Calculated properties

1. diffusion of the interstitial H along the Σ9 (221)[1-10] symmetric tilt grain boundary in CsCl-type NiAl: RPBE (remark: not checked against measurements) segregation energy from the same defect in bulk NiAl (negative if bound) -0.52 eV